DFT results

At the HSE06 ΔSCF on r²SCAN+rVV10 geometries level, a surface Hf atom (bonded to 6 O, and to Cl of the adsorbate; 1.6 Å below the adsorbate-free surface's top heavy atom) beside intact adsorbed HfCp2Cl2 on hydroxylated m-HfO2(-111) with terminal and bridging OH coverages of 2.3 and 2.3 nm⁻² (0.76 nm⁻² coverage) (remark: its lab check passed, but had no case like this; less sure for a transition metal in a compound) shows a core-level Hf 4f7/2 binding-energy shift (relative to the substrate's own line) of 0.17 eV.